- H diffusion along the Σ3(112)[1-10] symmetric tilt GB in bcc Nb: RPBE (remark: the same calculation in r2SCAN missed its lab check) interstitial H Em ∥ [1-10] 0.16 eV, interstitial H Em ∥ [11-1] 0.18 eV
- a single P adatom on W(100): r2SCAN+rVV10 (remark: the slab's magnetism may be an artefact) closest W separation at the energetically most favourable adsorption site 2.48 Å, perpendicular height over the clean surface's highest atom, in the most favorable site 1.08 Å, net atomic charge from Bader analysis at the most stable site -1.10 e, adatom spin moment magnitude (Hirshfeld) at the preferred adsorption site 0.00 μ_B
- Sn on Ga's site near the interface of amorphous HfO2 on amorphous InGa3Zn2O8, 0.4 Å into the amorphous InGa3Zn2O8 from interface 2, at a site bonded to 4 O: TASK (remark: one site in one model; one charge is only metastable; the glass itself may hold the carrier; the same calculation in HSE06 missed its lab check) (+1/0) charge transition level above the a-InGa3Zn2O8 VBM 2.92 eV
- clean Si(100)-p(2×2) with buckled dimers, one impact of a neutral 50 eV Xe atom, normal incidence, impact parameter 1.79 Å to a topmost Si and 0.84 Å to a second Si 1.4 Å below the top, T = 0 K, at maximum force on the projectile: RPBE on r2SCAN geometries (remark: not checked against measurements; one trajectory, not a mean) potential energy change ΔE_pot from the resting slab and far-off projectile 11.39 eV
- Si–Si oxidation by HO2⁻(aq) in silicon modeled as the SiF3-SiH2OH cluster, 3 additional explicit waters, etchant concentration 1 mol L⁻¹, via a stepwise oxidation mechanism, not the lowest route located: ωB97M-V/SMD//B3LYP-D4 (remark: this method missed its lab check) Gibbs free energy of activation ΔG‡ at 25 °C for the greatest climb from the reactants or any previously reached minimum 70.4 kJ mol⁻¹
- missing O atom near the interface of amorphous La2O3 with amorphous SiO2, d = 6.1 Å from interface 1 into a-La2O3, local coordination 4 × La: TASK (remark: one site in one model; includes a wider rearrangement of the stack; the same calculation in HSE06 missed its lab check) (0/-1) charge transition level above the a-La2O3 VBM 3.48 eV
- zinc-blende GaAs (F-43m), Se on As's site next to a vacancy of As, net spin 1 μB at charge -1 and 0 μB at charge -2, in a metastable form at charge -1: DD-r2SCAN (remark: one charge is never the lowest (negative U); the same atoms are lower as another defect; it has rearranged away from the named sites) generalized coordinate change ΔQ, charge states -1/-2 1.85 amu^½ Å, maximum atomic displacement between charge states -1 and -2 0.10 Å
- fluorinated alpha-Al2O3(0001), 10.2 F/nm², ligand transfer F* + Ga(CH3)3 → CH3* + GaF(CH3)2, which hands CH3 to a top Al atom (originally bonded to 2 O and 2 F), surface area of 1.37 nm² per cell: RPBE//r2SCAN+rVV10 (remark: not checked against measurements; the starting site has a lower form) energy of reaction between the separated reactants and the separated products 0.31 eV